Calculated properties

Calculations on WB3 (P-3m1) with r2SCAN yield a net magnetic moment μ of 0.00 μ_B/atom.
With our DFT code (r2SCAN), we obtain for tantalum-doped WSe2 with a dopant concentration of 10^17.1 cm⁻³, annealed at 425 °C after growth at 600 °C, an anion share of 0.3 and a hydrogen partial pressure of 10^−3.5 bar a log₁₀ of the hole density in cm⁻³ of 16.99 and a dopant chemical potential relative to saturation of -1.11 eV.
With VASP (PBE), we obtain for the Zr3Si5/Si interface with 1/3 ML B in plane 2 and a doping concentration of 2.5 × 10²⁰ cm⁻³ an electron barrier height of 0.211 eV, a depth at which the Fermi level lies in the slab's own bands of 0.00 eV and a log10 specific contact resistivity, p-type of -8.63 Ω cm².
With r2SCAN, we obtain for Pd6K2Sb (C2/m) a bulk modulus K of 80 GPa.
With HSE06, we obtain for MgLaI5 (Cmcm) a calculated band-gap energy of 2.65 eV.
With r2SCAN+rVV10, we obtain for a (201)-oriented surface of Sn2SrBr6 (C2/m) an electron affinity at the semilocal level of 3.88 eV and a semi-local DFT ionization potential (IP) of 6.89 eV.
Calculations on Sc2BaSe4 (Pnma) (start: r²SCAN) with G₀W₀@r2SCAN yield a smallest direct quasiparticle gap from G0W0 on top of r2SCAN of 2.28 eV and a difference between the direct and fundamental band gaps (G0W0 from r2SCAN) of 0.00 eV.
With r2SCAN+rVV10, we obtain for ZnKAs (P4/nmm) a calculated smallest direct band-gap energy E_g,dir of 0.39 eV.
Calculations on H at an interstitial site (H_i) in Ni3Hf2Ge4 (Cmce) with r2SCAN yield a binding energy of a single interstitial H atom of -0.59 eV, a ΔV on adding one H atom of 3.6 Å3 and a net spin moment change of the simulation cell after inserting one hydrogen atom of 0.00 μB.
With r2SCAN+rVV10, we obtain for PbWTa5 (P4/nmm) a formation energy of 0.06 eV/atom.
Calculations on RhYO3 (R-3c) with r2SCAN yield a net magnetic moment μ of 0.00 μ_B/atom.
With DD-r2SCANH with spin-orbit coupling, we obtain for BiRbF6 (R-3) a DD-r²SCANH direct–fundamental gap difference E_g,dir − E_g of 0.18 eV.